First-principles data

r2SCAN+rVV10 run on cubic BrCl3Cs4 (Pm-3m, #221), neutral antisite bromine on the chlorine sublattice, 32-atom cell, from the pure elements finished: formation energy = 0.25 eV
DFT-r2SCAN run on tetragonal CrNb2 (I4/mmm, #139), neutral hydrogen interstitial, 27-atom cell, Cr-rich finished: formation energy = -0.34 eV
PET-OMAD-S (machine-learned potential) run on Ag3BiSe4 (Pmn21), neutral Se vacancy (site 1 of 3), 32-atom cell, from the pure elements (remark: doubtful: the cells may differ in a second way, such as a distortion that only some of them made, so their differences needn't come from the stated change) finished: formation energy = 0.23 eV
DFT-r2SCAN run on orthorhombic N4Ti3Zr5 (Pmm2, #25), neutral hydrogen interstitial, 36-atom cell, from the pure elements (remark: doubtful: a label or description may not fit the structure that was computed) finished: formation energy = -0.62 eV
DFT-PBEsol run on rhombohedral As4GeS3Y8 (R-3m, #166), neutral boron interstitial, 32-atom cell, from the pure elements finished: formation energy = 2.45 eV
DFT-HSE06 run on rhombohedral BiI6Na2Tl (R3, #146), neutral sodium vacancy defect (site 2 of 2), 30-atom cell, from the pure elements (remark: doubtful: it includes the strain energy of another functional's geometry) finished: formation energy = 3.59 eV
DFT-PBEsol run on cubic BiF6Fr2Rb (Fm-3m, #225), neutral antisite francium on the rubidium sublattice, 40-atom cell, from the pure elements (remark: doubtful: the cell isn't fully relaxed) finished: formation energy = 0.87 eV
DFT-PBEsol run on ScZn2 (P6/mmm), neutral Zn-on-Sc antisite, 36-atom cell, Sc-rich finished: formation energy = 1.96 eV
HSE06+D3(BJ) run on monoclinic GaIn2Se3 (C2/m, #12), neutral indium vacancy defect (next to 1 In and 3 Se), 36-atom cell, from the pure elements (remark: doubtful: it includes the strain energy of another functional's geometry) finished: formation energy = 3.65 eV
DFT-PBEsol run on monoclinic Ge6S3SeTe2 (Pm, #6), neutral germanium vacancy defect (site 5 of 6), 24-atom cell, from the pure elements finished: formation energy = 0.40 eV
PBEsol+D3(BJ) run on trigonal In2PSb (P3m1, #156), neutral antimony vacancy defect (site 1 of 3), 36-atom cell, from the pure elements (remark: doubtful: it includes the strain energy of another functional's geometry) finished: formation energy = 2.03 eV
PET-OMat-S (machine-learned potential) run on tetragonal BaLaTe2 (P4/mmm, #123), neutral antisite barium on the lanthanum sublattice, 32-atom cell, from the pure elements finished: formation energy = -0.65 eV
DFT-HSE06 run on tetragonal AgSn2 (I4/mmm, #139), neutral tin vacancy defect, 27-atom cell, Ag-rich (remark: doubtful: it includes the strain energy of another functional's geometry) finished: formation energy = 0.46 eV
r2SCAN+rVV10 run on trigonal Mg6Sn3Sr2 (P31m, #157), neutral antisite magnesium on the tin sublattice, 33-atom cell, from the pure elements finished: formation energy = 1.98 eV
r2SCAN+SOC run on trigonal C4MoNb6Ta (P3m1, #156), neutral antisite tantalum on the molybdenum sublattice, 48-atom cell, from the pure elements (remark: doubtful: it includes the strain energy of another functional's geometry) finished: formation energy = -0.77 eV
DFT-r2SCAN run on rhombohedral Ag4BaMg2Zn (R-3m, #166), neutral antisite magnesium on the barium sublattice, 32-atom cell, from the pure elements finished: formation energy = 1.59 eV